Computed values

Compound; Space group; Theory; Remark; Mixing energy relative to LiAg and CaAg in the Pm-3m structure [meV atom⁻¹]
Li2CaAg3; P-3m1, no. 164; PBE+D3(BJ); doubtful: it includes the strain energy of another functional's geometry; 45.66